Simulation summary

Nb2MoGe2 (space group #127) | DFT (PBEsol) | bulk modulus K 202 GPa